ZrSnS4 [#10] | PET-OMat-S+D3(BJ) (machine-learned potential) | shear modulus (Hill average): 22.75 GPa | Young's modulus (Hill average): 57.33 GPa | Poisson's ratio (Hill average): 0.260
TaNbN2 [#187] | PET-MAD-S 1.6 (machine-learned potential) | shear modulus (Hill average): 184.9 GPa | Young's modulus (Hill average): 447.8 GPa | elastic constant C11: 497.1 GPa | elastic constant C12: 183.0 GPa | elastic constant C13: 92.18 GPa | elastic constant C33: 595.9 GPa
Cd3Hg3SeS2Te3 [#8] | DFT-PBEsol (remark: doubtful) | shear modulus (Hill average): 12.81 GPa | Young's modulus (Hill average): 35.21 GPa | Poisson's ratio (Hill average): 0.375 | longitudinal speed of sound in a polycrystal: 3.083 km/s | transverse speed of sound in a polycrystal: 1.380 km/s | elastic Debye temperature: 148.9 K
ZnHgTe2 [P-4m2] | DFT (r2SCAN) | shear modulus (Hill average): 18.36 GPa | Young's modulus (Hill average): 48.45 GPa | Poisson's ratio (Hill average): 0.320 | longitudinal speed of sound in a polycrystal: 3.193 km/s | transverse speed of sound in a polycrystal: 1.644 km/s | elastic Debye temperature: 172.9 K
Bi2Sb2Se3Te3 [#6] | MACE-MPA-0+D3(BJ) (machine-learned potential) | shear modulus (Hill average): 16.08 GPa | Young's modulus (Hill average): 41.13 GPa | Poisson's ratio (Hill average): 0.279
Ga4AlAs3PSb [#8] | SevenNet-l3i5 (machine-learned potential) | shear modulus (Hill average): 30.29 GPa | Young's modulus (Hill average): 77.88 GPa | highest zone-centre vibration of the computed cell: 384.0 cm⁻¹ | energy of mixing from Ga4AlAs4Sb and Ga4AlP4Sb in the Cm structure: -5.030 meV/atom | Poisson's ratio (Hill average): 0.286 | Vickers hardness (empirical estimate): 4.573 GPa
Al3InP2As2 [#6] | DFT-PBEsol | shear modulus (Hill average): 38.83 GPa | Young's modulus (Hill average): 99.24 GPa | energy of mixing from In2PAs and Al2PAs in the Pmn21 structure: 8.038 meV/atom
CdHgSSe [#156] | Stillinger-Weber (force field) | shear modulus (Hill average): 28.42 GPa | Young's modulus (Hill average): 73.17 GPa | elastic constant C11: 96.49 GPa | elastic constant C12: 38.15 GPa | elastic constant C13: 35.97 GPa | elastic constant C33: 103.4 GPa
HfZr2Ti3N6 [#12] | PET-OMAD-S (machine-learned potential) | shear modulus (Hill average): 149.7 GPa | Young's modulus (Hill average): 377.4 GPa | Poisson's ratio (Hill average): 0.260 | longitudinal speed of sound in a polycrystal: 7.749 km/s | transverse speed of sound in a polycrystal: 4.411 km/s | elastic Debye temperature: 664.8 K
Co10AgPd3 [Pm] | MACE-MPA-0 (machine-learned potential) | shear modulus (Hill average): 84.05 GPa | Young's modulus (Hill average): 217.4 GPa | highest zone-centre vibration of the computed cell: 280.7 cm⁻¹ | energy of mixing from Co5Pd2 and Co5Ag2 in the R-3m structure: 3.625 meV/atom | Poisson's ratio (Hill average): 0.293 | longitudinal speed of sound in a polycrystal: 5.476 km/s
diamond-cubic Ge [Fd-3m] | DFT-PBE (remark: doubtful) | shear modulus (Hill average): 38.97 GPa | Young's modulus (Hill average): 95.99 GPa | elastic constant C11: 99.40 GPa | elastic constant C12: 39.74 GPa | elastic constant C44: 46.60 GPa | Poisson's ratio (Hill average): 0.232 [expt.: shear modulus = 54.6 GPa, Young's modulus = 138 GPa, C11 = 129.8 GPa (single crystal, 298 K), C12 = 48.2 GPa (single crystal), C44 = 67.3 GPa (diamond structure, elastic wave velocity), Poisson's ratio = 0.27 (diamond, 300 K)]
PdAs2 [#15] | PET-OMat-S (machine-learned potential) | shear modulus (Hill average): 33.30 GPa | Young's modulus (Hill average): 87.05 GPa | Poisson's ratio (Hill average): 0.307 | longitudinal speed of sound in a polycrystal: 4.162 km/s | transverse speed of sound in a polycrystal: 2.196 km/s | elastic Debye temperature: 266.9 K
PdSeS [#29] | DFT-PBEsol (remark: doubtful) | shear modulus (Hill average): 23.50 GPa | Young's modulus (Hill average): 60.24 GPa | Poisson's ratio (Hill average): 0.282 | longitudinal speed of sound in a polycrystal: 3.553 km/s | transverse speed of sound in a polycrystal: 1.958 km/s | elastic Debye temperature: 240.8 K
Pt3PdSi4 [P21/m] | SevenNet-0 (machine-learned potential) | shear modulus (Hill average): 28.25 GPa | Young's modulus (Hill average): 79.90 GPa | Poisson's ratio (Hill average): 0.414 | longitudinal speed of sound in a polycrystal: 4.205 km/s | transverse speed of sound in a polycrystal: 1.611 km/s | elastic Debye temperature: 219.0 K
Rh3Co2Al5 [#12] | SevenNet-0 (machine-learned potential) | shear modulus (Hill average): 42.52 GPa | Young's modulus (Hill average): 118.1 GPa | Poisson's ratio (Hill average): 0.389 | longitudinal speed of sound in a polycrystal: 5.699 km/s | transverse speed of sound in a polycrystal: 2.427 km/s | elastic Debye temperature: 348.1 K
Cs2Rb2Au7Sn2 [#160] | PET-OMat-S (machine-learned potential) | shear modulus (Hill average): 10.41 GPa | Young's modulus (Hill average): 28.21 GPa | highest zone-centre vibration of the computed cell: 166.2 cm⁻¹ | energy of mixing from Cs4Au7Sn2 and Rb4Au7Sn2 in the R-3m structure: 0.806 meV/atom | Poisson's ratio (Hill average): 0.355 | longitudinal speed of sound in a polycrystal: 2.392 km/s
CoCu3 [Pm-3m] | MEAM (force field) | shear modulus (Hill average): 64.29 GPa | Young's modulus (Hill average): 169.1 GPa | elastic constant C11: 206.6 GPa | elastic constant C12: 124.9 GPa | elastic constant C44: 87.13 GPa | Poisson's ratio (Hill average): 0.315
MgZn2Cd2O5 [#8] | SevenNet-0 (machine-learned potential) | shear modulus (Hill average): 30.64 GPa | Young's modulus (Hill average): 84.05 GPa | highest zone-centre vibration of the computed cell: 521.3 cm⁻¹ | energy of mixing from MgZn4O5 and MgCd4O5 in the Cm structure: 9.656 meV/atom | Poisson's ratio (Hill average): 0.372 | longitudinal speed of sound in a polycrystal: 5.254 km/s
HfZr5CN5 [#8] | PET-MAD-S 1.6 (machine-learned potential) | shear modulus (Hill average): 141.9 GPa | Young's modulus (Hill average): 347.2 GPa | highest zone-centre vibration of the computed cell: 583.9 cm⁻¹ | energy of mixing from Hf6CN5 and Zr6CN5 in the C2/m structure: -6.908 meV/atom | Poisson's ratio (Hill average): 0.224 | longitudinal speed of sound in a polycrystal: 7.010 km/s
MgCdIn4O8 [#216] | revPBE+D3(BJ) | shear modulus (Hill average): 44.85 GPa | Young's modulus (Hill average): 120.7 GPa | elastic constant C11: 170.9 GPa | elastic constant C12: 109.5 GPa
Cd5HgS3Te3 [#6] | PET-OMAD-S+D3(BJ) (machine-learned potential) | shear modulus (Hill average): 14.15 GPa | Young's modulus (Hill average): 38.97 GPa | Poisson's ratio (Hill average): 0.377 | longitudinal speed of sound in a polycrystal: 3.425 km/s | transverse speed of sound in a polycrystal: 1.523 km/s | elastic Debye temperature: 168.2 K
TiVC2 [#123] | PET-OMAD-S (machine-learned potential) | shear modulus (Hill average): 171.1 GPa | Young's modulus (Hill average): 419.1 GPa | elastic constant C11: 478.8 GPa | elastic constant C12: 176.4 GPa | elastic constant C13: 102.3 GPa | elastic constant C33: 561.9 GPa
MgCdSSe [#156] | SevenNet-0 (machine-learned potential) | shear modulus (Hill average): 13.54 GPa | Young's modulus (Hill average): 36.91 GPa | elastic constant C11: 60.65 GPa | elastic constant C12: 36.95 GPa | elastic constant C13: 32.41 GPa | elastic constant C33: 79.53 GPa
Co2Cu [#10] | EAM (force field) | shear modulus (Hill average): 62.06 GPa | Young's modulus (Hill average): 165.0 GPa